Calculated properties

r2SCAN+rVV10 predicts that a ferroelectric o-phase (Pca21) ZrO₂ (111) layer between two grounded Ru (0001) contacts (6 cation planes thick, hcp Ru strained to fit the film, abrupt single-domain model, polarization counted from cubic fluorite, polarized from bottom to top, with one O vacancy just under cation plane 2 from the bottom (by its place in the cubic fluorite), on a site that is threefold in the bulk, one per 46 Å², neutral cell) (remark: not checked against measurements; the defect may be spread over several sites) has an electrons transferred from defect to bottom-electrode atoms (Bader) of 0.87 and a Bader electron transfer from the defect to the top electrode atoms of 0.01.
r2SCAN+rVV10 predicts that a ferroelectric o-phase (Pca21) HfO₂ (111) layer between two grounded Ru (0001) contacts (6 cation planes thick, hcp Ru strained to fit the film, abrupt single-domain model, polarization counted from cubic fluorite, polarized from bottom to top, with one O vacancy just above cation plane 4 from the bottom (by its place in the cubic fluorite), on a site that is threefold in the bulk, one per 45 Å², neutral cell) (remark: not checked against measurements; the defect may be spread over several sites) has an electrons transferred from defect to bottom-electrode atoms (Bader) of 0.40 and a Bader electron transfer from the defect to the top electrode atoms of 0.26.